Calculated properties

| compound | case | theory | remark | result |
|---|---|---|---|---|
| hydrogen-covered (100) face of Si₀.₅Ge₀.₅ (2×1 phase, one H bound to each dimer atom) | band of the bend of SiH bonded to two Ge and Si (2 modes per cell) at the reacting site after the step Si-H* + Hf(NMe2)4 → Si-Hf(NMe2)3* + HNMe2, cell area 1.2 nm² | r²SCAN+rVV10 | not checked against measurements; one random arrangement of the alloy; the product may have lower forms | absolute IR intensity A per cell (E-field perpendicular to the surface) 0.0 km/mol |
| β-phase Si₃N₄ (0001) surface with areal densities of 6.0 NH₂/nm² and 6.0 NH/nm² | band of the N-N stretch of NH2 bonded to N (one mode per cell) at the reacting site after the step N-MoF5* + N2H4 → N-MoF4(NHNH2)* + HF (earlier: MoF6 binds at N-H and loses F as HF; one surface proton had also moved), cell area 1.5 nm² | GGA-PBEsol | not checked against measurements; the product may have lower forms; rough, from few k-points | infrared band strength per cell, summed over the two in-plane axes 13 km/mol |